Simulation summary

HgInAsSe (R3m); HSE; calculated least direct gap 0.20 eV
(010)-oriented Ga$_3$Ca$_2$ surface (Cmcm); r²SCAN (remark: on (010), next to Ca and Ga); energy of H2's fragments side by side in r2SCAN -0.51 eV
Zr$_5$HfC$_6$ (C2/m); r²SCAN; shear modulus 175 GPa; Young's modulus 420 GPa
(001)-oriented Nb$_4$N$_5$ surface (I4/m); the study of adsorption in HSE06 (starting from r2SCAN's structures); adsorption energy of H by HSE06 -0.13 eV
PbGe$_2$O$_6$ (P-31m); HSE; calculated band gap 1.65 eV
URuGa5 (P4/mmm); r²SCAN; largest atomic moment 2.23 μB; magnetisation 0.00 T; size of the spin polarisation at Fermi level 0.00 %; lead of parallel spins over the best other order -156 meV per magnetic atom
rock-salt NbC (Fm-3m); r²SCAN; resistivity at 300 K of a square wire 8 nm wide in r2SCAN 28.3 μΩ cm
(130)-oriented GaHf$_4$C$_2$ surface (Cmcm); r²SCAN (remark: on (130), with the saddle 0.81 eV below the gas); barrier to splitting gaseous H2O in r2SCAN 0.00 eV
LaNiAs (P63/mmc); HSE06 with spin-orbit coupling; calculated band gap 0.00 eV
(20-1)-oriented Zr$_4$HfN surface (C2/c); r²SCAN; surface energy 2.00 J/m2
Zn$_{11}$CoY (C2/m); r2SCAN+rVV10 (remark: 38% if the elements aren't told apart); share of the equilibrium shape on its main form of face 22 %
TiGeO4 (I41md); derived from HSE06, and from the study of self-trapping (r2SCAN, with the carrier's self-interaction removed), with any spin-orbit correction; calculated band gap, with any spin-orbit shift, less the depth of the self-trapped electron's level 2.52 eV
LiSb3O8 (P21/c); r²SCAN; shear modulus 90 GPa; Young's modulus 226 GPa
AlErF$_6$ (Fm-3m); HSE (remark: 4f levels left out); calculated least direct gap 9.59 eV; calculated band gap with spin-orbit coupling 9.58 eV
IrZr$_3$ (I-42m); r²SCAN; net moment 0.06 μB/atom
(101)-oriented Al$_2$Mg$_5$ surface (Ibam); r²SCAN; surface energy 0.78 J/m2